Simulation summary

SiZr2 (I4/mcm) by r²SCAN → energy given off on taking up H2 1.74 eV per molecule, mass that the first step takes up as H2 0.48 %